{"formula": "rock-salt ScS", "sg": "Fm-3m", "xc": "hybrid DFT (HSE06)", "mean density of states in a window of roughly ±0.4 eV centred on EF [states/eV per atom]": 0.400}
{"formula": "In2Rh", "sg": "I4/mcm", "xc": "DFT (r2SCAN)", "mean density of states in a window of roughly ±0.4 eV centred on EF [states/eV per atom]": 0.456}
{"formula": "Sn5Ge5Si2", "sg": "Pm", "xc": "DFT (LDA)", "mean density of states in a window of roughly ±0.4 eV centred on EF [states/eV per atom]": 0.081}
{"formula": "AuZr", "sg": "P4/mmm", "case": "substitutional Ag on the Au site, substitution level 1/16", "xc": "DFT-PBEsol", "mean density of states in a window of roughly ±0.4 eV centred on EF [states/eV per atom]": 0.924}
{"formula": "MoZr5", "sg": "P4/mmm", "case": "substitutional Mn on the Zr site (next to 4 Mo and 9 Zr), substitution level 1/20", "xc": "DFT-PBEsol", "mean density of states in a window of roughly ±0.4 eV centred on EF [states/eV per atom]": 1.385, "spin polarization near the Fermi level [%]": 0.15, "total spin moment ms of the cell [μB]": 0.370, "maximum atom-resolved spin moment [μB]": 0.705}
{"formula": "MoZr3Si2", "sg": "Pmc21", "xc": "DFT (LDA)", "mean density of states in a window of roughly ±0.4 eV centred on EF [states/eV per atom]": 0.705}
{"formula": "Ta2Nb4CN5", "sg": "C2/m", "case": "neutral Nb vacancy (next to 6 N), 36-atom cell", "xc": "OFR2", "mean density of states in a window of roughly ±0.4 eV centred on EF [states/eV per atom]": 0.299}
{"formula": "Sn2AlPt9", "sg": "P4/mmm", "case": "neutral Pt vacancy defect (site 3 of 4), 24 atoms per supercell", "xc": "OFR2", "mean density of states in a window of roughly ±0.4 eV centred on EF [states/eV per atom]": 0.449}
{"formula": "Ir3Cu4Al3", "sg": "P-1", "case": "Ag substituting for Cu (next to 4 Al, 4 Cu and 3 Ir), 1 in 12", "xc": "optB88-vdW", "mean density of states in a window of roughly ±0.4 eV centred on EF [states/eV per atom]": 0.445}
{"formula": "Mg2BaSi2", "sg": "I4/mmm", "case": "substitutional K on the Ba site, substitution level 1/5", "xc": "hybrid DFT (HSE06)", "mean density of states in a window of roughly ±0.4 eV centred on EF [states/eV per atom]": 0.163}
{"formula": "AlHf2N MAX phase", "sg": "P63/mmc", "case": "neutral antisite N on the Al sublattice, 32 atoms per supercell", "xc": "DFT-PBEsol", "mean density of states in a window of roughly ±0.4 eV centred on EF [states/eV per atom]": 0.375}
{"formula": "cubic perovskite FeBaO3", "case": "substitutional B on the O site, substitution level 1/24", "xc": "DFT (r2SCAN)", "mean density of states in a window of roughly ±0.4 eV centred on EF [states/eV per atom]": 0.106, "spin polarization near the Fermi level [%]": -26.63, "total spin moment ms of the cell [μB]": 35, "maximum atom-resolved spin moment [μB]": 3.841}
{"formula": "orthorhombic ruthenium diboride", "case": "substitutional Sb on the Ru site, 25% Sb doping", "xc": "hybrid DFT (HSE06)", "mean density of states in a window of roughly ±0.4 eV centred on EF [states/eV per atom]": 0.218}
{"formula": "AlB2-type titanium diboride", "sg": "P6/mmm", "xc": "MS0", "mean density of states in a window of roughly ±0.4 eV centred on EF [states/eV per atom]": 0.139}
{"formula": "ScNi6P4", "sg": "P-6m2", "xc": "DFT (r2SCAN)", "mean density of states in a window of roughly ±0.4 eV centred on EF [states/eV per atom]": 0.480}
{"formula": "Pd2Co7Fe3", "sg": "Pmmm", "xc": "hybrid DFT (HSE06)", "remark": "doubtful: the cells may be in different spin or electronic states, so their differences needn't come from the stated change", "mean density of states in a window of roughly ±0.4 eV centred on EF [states/eV per atom]": 0.385, "spin polarization near the Fermi level [%]": -42.60}
{"formula": "MgPd2In", "sg": "P4/mmm", "xc": "DFT-PBEsol", "mean density of states in a window of roughly ±0.4 eV centred on EF [states/eV per atom]": 0.392}
{"formula": "SnZnMnSe4", "sg": "Imma", "case": "neutral antisite Sn on the Se sublattice (next to 2 Mn, 1 Sn and 1 Zn), 28 atoms per supercell", "xc": "DFT-PBEsol", "mean density of states in a window of roughly ±0.4 eV centred on EF [states/eV per atom]": 0.394, "spin polarization near the Fermi level [%]": 9.49, "total spin moment ms of the cell [μB]": 13.27, "maximum atom-resolved spin moment [μB]": 3.645}
{"formula": "ZnAu4Sr2Ge3", "sg": "P-4m2", "xc": "r2SCAN+D3(BJ)-ATM", "mean density of states in a window of roughly ±0.4 eV centred on EF [states/eV per atom]": 0.385}
{"formula": "Ru3Cr", "sg": "Imm2", "xc": "DFT (r2SCAN)", "mean density of states in a window of roughly ±0.4 eV centred on EF [states/eV per atom]": 0.941}
{"formula": "SnSc2Mg", "sg": "P4/mmm", "case": "substitutional Al on the Sn site, substitution level 1/8", "xc": "DFT-PBEsol", "mean density of states in a window of roughly ±0.4 eV centred on EF [states/eV per atom]": 0.932}
{"formula": "NbIrNiZn", "sg": "I-4m2", "case": "Co substituting for Ni, 1 in 8", "xc": "hybrid DFT (HSE06)", "remark": "doubtful: the average over energy may be far from the value at the Fermi level itself, and can even change the other way", "mean density of states in a window of roughly ±0.4 eV centred on EF [states/eV per atom]": 0.223}
{"formula": "Al7Ag2CaSr2", "sg": "C2/m", "xc": "r2SCAN+D4", "mean density of states in a window of roughly ±0.4 eV centred on EF [states/eV per atom]": 0.380}
{"formula": "Fe4Pt3Ni9", "sg": "Cmmm", "xc": "DFT (r2SCAN)", "mean density of states in a window of roughly ±0.4 eV centred on EF [states/eV per atom]": 0.618, "spin polarization near the Fermi level [%]": -58.99, "maximum atom-resolved spin moment [μB]": 3.348}
{"formula": "ScYSe2", "sg": "R-3m", "case": "substitutional Cl on the Se site, substitution level 1/14", "xc": "DFT-PBEsol", "mean density of states in a window of roughly ±0.4 eV centred on EF [states/eV per atom]": 0.559}
{"formula": "VHf2C3", "sg": "I4/mmm", "case": "substitutional P on the C site (next to 2 Hf and 4 V), substitution level 1/15", "xc": "hybrid DFT (HSE06)", "mean density of states in a window of roughly ±0.4 eV centred on EF [states/eV per atom]": 0.211}
{"formula": "CrNi12Ge5", "sg": "P-62m", "case": "intermediate defect pair", "xc": "DFT-PBEsol", "mean density of states in a window of roughly ±0.4 eV centred on EF [states/eV per atom]": 0.733, "spin polarization near the Fermi level [%]": 16.32, "total spin moment ms of the cell [μB]": 6.091, "maximum atom-resolved spin moment [μB]": 2.213, "pair association energy (negative favors association) [eV]": -0.127}
{"formula": "ZrHfN", "sg": "P2/m", "xc": "DFT (LDA)", "mean density of states in a window of roughly ±0.4 eV centred on EF [states/eV per atom]": 0.726}
{"formula": "NbHf4C5", "sg": "I4/m", "case": "substitutional W on the Nb site, substitution level 1/4", "xc": "HISS", "mean density of states in a window of roughly ±0.4 eV centred on EF [states/eV per atom]": 0.164}
{"formula": "ZnSc4S2", "sg": "P21/m", "case": "substitutional P on the S site, substitution level 1/8", "xc": "DFT-PBEsol", "mean density of states in a window of roughly ±0.4 eV centred on EF [states/eV per atom]": 0.659}
{"formula": "LaScGa2", "sg": "P4/mmm", "xc": "revTPSS", "mean density of states in a window of roughly ±0.4 eV centred on EF [states/eV per atom]": 0.603}
{"formula": "B2 cobalt monoaluminide", "sg": "Pm-3m", "case": "substitutional vanadium on the Co site, substitution level 1/16", "xc": "DFT (r2SCAN)", "remark": "doubtful", "mean density of states in a window of roughly ±0.4 eV centred on EF [states/eV per atom]": 0.326, "spin polarization near the Fermi level [%]": 38.09, "total spin moment ms of the cell [μB]": 5.704, "maximum atom-resolved spin moment [μB]": 2.120}